Calculated properties

In7AlAs8 in I-4m2, Zn replacing In (Zn_In) (site 2 of 2), substituted fraction x = 1/14
functional: HSE06
computed largest energy gap near the Fermi level: 0.684 eV
computed ε(lowest unoccupied) − ε(highest occupied): 0.000 eV

CsAlCl4 in Pnma
functional: LDA
computed largest energy gap near the Fermi level: 5.062 eV
computed ε(lowest unoccupied) − ε(highest occupied): 5.062 eV

Al4PAsSb2 in I-4, Pb substituting for Al, 1 in 16
functional: AM05
computed largest energy gap near the Fermi level: 0.366 eV
computed ε(lowest unoccupied) − ε(highest occupied): 0.000 eV

LuBiO3 in Pnma
functional: r2SCAN+D3(BJ)-ATM
computed largest energy gap near the Fermi level: 3.348 eV
computed ε(lowest unoccupied) − ε(highest occupied): 3.348 eV

Hf2SnS2Se4 in P3m1
functional: HSE06+D3(BJ)
computed largest energy gap near the Fermi level: 0.937 eV
computed ε(lowest unoccupied) − ε(highest occupied): 0.937 eV

NiCr2TiO6 in R3
functional: GW (G₀W₀@HSE06)
computed largest energy gap near the Fermi level: 4.242 eV
computed ε(lowest unoccupied) − ε(highest occupied): 4.242 eV

aluminium vanadate in Pnc2, neutral Al-on-vanadium antisite (Al_V), 24-atom supercell
functional: r2SCAN
remark: doubtful
computed largest energy gap near the Fermi level: 1.312 eV

ZnInAlTe4 in I-4
functional: HSE06
computed largest energy gap near the Fermi level: 1.926 eV
computed ε(lowest unoccupied) − ε(highest occupied): 1.926 eV